Computed values

With PBEsol+D3(BJ), we obtain for zinc silicate-V (Imma) (remark: doubtful: it includes the strain energy of another functional's geometry) a formation energy of -2.09 eV per atom. Measurements on Zn2SiO4 (R-3) find a formation enthalpy of -1636.7 kJ/mol (298 K). With vdW-DF, we obtain for a neutral oxygen-site vacancy (V(O)) (next to 1 Sc and 1 Ta) in K3ScTa2O9 (P-3m1) (30-atom supercell) a density of states within about 0.4 eV of the Fermi level of 0.375 states/eV per atom. With PBEsol, we obtain for lanthanum substituting for strontium (La(Sr)) in Sr2Au4AlSn3 (P-4m2) (1-in-6 replacement) a lattice constant a of 4.545 Å, a lattice constant c of 11.30 Å, a mean distance from the doped site to its 16 nearest neighbours of 3.540 Å and a change in volume per atom of -0.588 %. With HSE06, we obtain for the (11-20) surface plane of CsBiSTe (R3m) (slab thickness = 8.7 Å) a computed band gap of 2.40 eV. With PBEsol, we obtain for Sr2Cu3S2O3 (Imm2) a formation energy of -1.15 eV per atom. Calculations on Mg14InBi (P-6m2) with r2SCAN yield a lattice constant a of 6.414 Å and a lattice constant c of 10.29 Å. With r2SCAN, we obtain for neutral aluminum on the cobalt site (Al(Co)) (site 3 of 3) in FeCo5Al6 (Cmmm) (36-atom supercell) a density of states within about 0.4 eV of the Fermi level of 0.312 states/eV per atom. With HSE06, we obtain for the (001) surface of GdNbO4 (I41/a) (5.5 Å film) an electron affinity of 2.42 eV. Calculations on Cu2MnGeS4 (I-42m) with PBEsol+DMFT yield a largest lasting moment of a d shell in the paramagnet of 4.758 μB and a largest instantaneous moment of a d shell of 4.784 μB. Calculations on a neutral Y vacancy in Mg3YZn3 (P63/m) (28-atom cell) with HISS yield a density of states within about 0.4 eV of the Fermi level of 0.365 states/eV per atom. Calculations on Ir4BiSb3Se4 (R3) with PET-MAD-S 1.6 (machine-learned potential) yield a bulk modulus of 119 GPa. With r2SCAN, we obtain for a neutral Si vacancy (next to 1 Ge, 4 Si, 1 Ta and 4 W) in TaWGeSi3 (P4mm) (24-atom cell) a density of states within about 0.4 eV of the Fermi level of 0.334 states/eV per atom.